{"formula": "CO2-III", "sg": "Cmce", "case": "+2.4% uniaxial strain along [100]", "xc": "HSE06+BSE", "binding energy of the lowest direct exciton [eV]": 4.905, "refractive index at 589 nm with excitons": 1.498, "observed": "unstrained CO2 (cubic): refractive index = 1.4 (at 589 nm, solid CO2)"}
{"formula": "BiSc2LiO6", "sg": "R3", "xc": "HSE06+BSE", "binding energy of the lowest direct exciton [eV]": 0.897, "energy of the lowest bright exciton [eV]": 3.133, "refractive index at 589 nm with excitons": 2.252}
{"formula": "elpasolite YbNaCs2Cl6", "xc": "HSE06+BSE", "binding energy of the lowest direct exciton [eV]": 1.629, "energy of the lowest bright exciton [eV]": 5.607, "refractive index at 589 nm with excitons": 1.817}
{"formula": "GaMgF5", "sg": "C2/c", "case": "-3.6% biaxial strain in the (100) plane, other dimensions held", "xc": "G0W0+BSE", "binding energy of the lowest direct exciton [eV]": 1.935, "energy of the lowest bright exciton [eV]": 9.280, "refractive index at 589 nm with excitons": 1.413}
{"formula": "KCO2H", "sg": "Cmcm", "case": "+1% biaxial strain in the (100) plane", "xc": "HSE06+BSE", "binding energy of the lowest direct exciton [eV]": 3.735}
{"formula": "CaH2", "sg": "Fm-3m", "xc": "HSE06+BSE", "binding energy of the lowest direct exciton [eV]": 0.531, "reflectance at 589 nm [%]": 14.74, "refractive index at 589 nm": 2.247}
{"formula": "BF2", "sg": "P2_1/c", "case": "at 2 GPa", "xc": "HSE06+BSE", "binding energy of the lowest direct exciton [eV]": 3.196, "energy of the lowest bright exciton [eV]": 3.693, "refractive index at 589 nm with excitons": 1.522}
{"formula": "orthorhombic tridymite (SiO2)", "sg": "C222_1", "xc": "HSE06+BSE", "binding energy of the lowest direct exciton [eV]": 1.368, "refractive index at 589 nm with excitons": 1.536, "observed": "SiO2 (quartz, P3121): refractive index = 1.553 (at 589.3 nm, 293 K); SiO2 (α-quartz, P3121): exciton binding energy = 0.6 eV (single crystal, approximate, absorption edge minus first exciton peak)"}